Calculated properties

compound  system  functional  remark  result
clean Pt(111) surface  C atom (in C11H10Co2O5; bonded to O and Co; C-O 1.14 Å, C-Co 1.72 Å) of the adsorbed product of the step CCTBA → CO* + C11H10Co2O5* (CCTBA dissociates at its Co-C bond), θ = 0.94 nm⁻²  RPBE ΔSCF on r2SCAN+rVV10 geometries  its lab check passed, but had no case like this; the program warned about the relaxation's electronic state; the product may have lower forms  EB(C 1s) (EF = 0, calibrated to one experimental line) 285.98 eV
a-SiO2 (4.1 OH/nm²)  C atom (in a molecule with no bond to the surface; bonded to 3 H and C; one of 2 alike) of intact adsorbed HNEt2, θ = 0.69 nm⁻²  PBEsol ΔSCF on r2SCAN+rVV10 geometries  its lab check passed, but had no case like this; one small patch, and a learned potential made the glass; the surface is metastable, as it has a lower form; at best metastable, as a reacted form is lower  C 1s binding energy (referenced to the vacuum level of the adsorbate-free surface, calibrated to one measured line) 290.05 eV
ZrO2(-111) (monoclinic, clean surface)  C atom (bonded to N and 3 C; one of 2 alike) of intact adsorbed SiH2(NHtBu)2, θ = 0.75 nm⁻²  r2SCAN ΔSCF on r2SCAN+rVV10 geometries  its lab check passed, but had no case like this  C 1s binding energy (referenced to the vacuum level of the adsorbate-free surface, calibrated to one measured line) 291.02 eV
0.5 ML O(3-fold hollow)/Mo(110)-(2×1)  C atom (in C12H10Co2O6; bonded to H, C and 2 Co) of reacted dicobalt hexacarbonyl tert-butylacetylene (rearranged), θ = 0.55 nm⁻²  RPBE ΔSCF on r2SCAN+rVV10 geometries  its lab check passed, but had no case like this; other products may be lower  EB(C 1s) (EF = 0, calibrated to one experimental line) 284.09 eV
bare Ge(100), with buckled dimers (p(2×2))  C atom (bonded to 3 H and N; one of 6 alike) of intact adsorbed SiH(NMe2)3, coverage 0.78 per nm²  PBEsol ΔSCF on r2SCAN+rVV10 geometries  its lab check passed, but had no case like this  C 1s binding energy (referenced to the vacuum level of the adsorbate-free surface, calibrated to one measured line) 292.01 eV
β-phase Ga2O3 (010) facet with a hydroxyl layer of 5.8 terminally bound and 5.8 bridge-bonded OH per nm²  C atom (in C4H10GaO; bonded to 2 H, C and Ga) of the adsorbed product of the step O-GaEt2* + N2O → O-GaEt(OEt)* + N2 (earlier: GaEt3 binds at O-H and loses Et as C2H6), θ = 0.73 nm⁻²  PBEsol ΔSCF on r2SCAN+rVV10 geometries  its lab check passed, but had no case like this; the product may have lower forms  C 1s binding energy (referenced to the vacuum level of the adsorbate-free surface, calibrated to one measured line) 289.70 eV
HfO2(001) (monoclinic, clean surface)  C atom (in C3H9Si; bonded to 3 H and Si; one of 3 alike) of reacted SiMe3(NHSiMe3) (split into C3H10NSi (on Hf) and C3H9Si (on O)), θ = 0.95 nm⁻²  PBEsol ΔSCF on r2SCAN+rVV10 geometries  its lab check passed, but had no case like this; the surface is metastable, as it has a lower form; other products may be lower  C 1s binding energy (referenced to the vacuum level of the adsorbate-free surface, calibrated to one measured line) 289.56 eV
clean Cu(111) surface  C atom (in CO; bonded to O, and to 3 Cu of the surface) of the adsorbed product of the step CoCp(CO)2 → Co(C5H5)(CO)* + CO*, θ = 1.14 nm⁻²  PBEsol ΔSCF on r2SCAN+rVV10 geometries  its lab check passed, but had no case like this; not fully relaxed in its magnetic state; the product may have lower forms  EB(C 1s) (EF = 0, calibrated to one experimental line) 285.79 eV